DFT results

formula & symmetry & experiment & functional & result \\
\hline
Sr2As & I4/mmm & - & DFT-PBEsol & net spin moment 0.0 μB/atom \\
HgTh & Pm-3m, No. 221 & - & DFT-r2SCAN & density 12.85 g/cm^3; E_compound − E_competing phases 49 meV/atom; energy of cohesion 3.44 eV per atom; Fermi-level density of states 0.85 per eV per atom \\
Al2CO & Pmc21 & - & DFT-r2SCAN & calculated smallest direct gap 3.02 eV \\
Ca7Mg5Te4O24 & P1 & - & DFT-r2SCAN & density 4.67 g/cm^3; E_compound − E_competing phases 17 meV/atom; energy of cohesion 5.02 eV per atom \\
Sn2FeZr5 & I4/mcm, No. 140 & - & r2SCAN+rVV10 & largest principal plasma frequency 3.77 eV; plasma frequency anisotropy ω_p,max/ω_p,mid 2.3 \\
CaCO3 & P2_1, No. 4 & CaCO3 (calcite, R-3c): static permittivity 8 (300 K) & DFT-r2SCAN & static k value 10 \\
LN-type SnZnO3 & - & band gap 3.4 eV & DFT-HSE06 & calculated smallest direct gap 3.20 eV; density 6.87 g/cm^3; E_compound − E_competing phases 42 meV/atom \\
As8O11 & P1, No. 1 & - & DFT-r2SCAN & density 3.93 g/cm^3; energy of cohesion 4.03 eV per atom \\
PbSO4 & Cmcm, No. 63 & - & DFT-r2SCAN & E_compound − E_competing phases 11 meV/atom \\
Tl4SnS3 & I4cm & - & DFT-HSE06 & calculated energy gap 1.0 eV \\
Ge2Te3I4 & P-3m1, No. 164 & - & r2SCAN+D4 & lowest hole effective mass in any crystal direction 0.59 m₀; VB1–VB2 splitting at the VBM 0.61 eV; mean in-plane effective mass of electrons m_e* 0.16 m₀ \\
V2Pb2O7 & P-1, No. 2 & - & G₀W₀@r2SCAN (with r2SCAN's spin-orbit coupling added) & calculated min. direct gap (G0W0, incl. SOC) 3.52 eV; calculated direct QP gap minus fundamental QP gap (G_0W_0, SOC included) 0.20 eV \\